Computed values

compound  space group  method  heat of formation [eV per atom]
La3SbTe3  R3c, #161  r2SCAN+rVV10  -1.80